Calculations on the band of the symmetric C-H stretch of CH3 bonded to Si (2 modes per cell) at the reacting site after the step O-H* + SiMe3(NC4H8) → O-SiMe2(NC4H8)* + CH4 on α-cristobalite SiO2(101) surface with 4.9 single silanol groups per nm² (supercell cross-section 1.6 nm²) with r2SCAN+rVV10 (remark: not checked against measurements; the product may have lower forms) yield an IR intensity per cell from the dynamic dipole normal to the surface of 3.1 km/mol.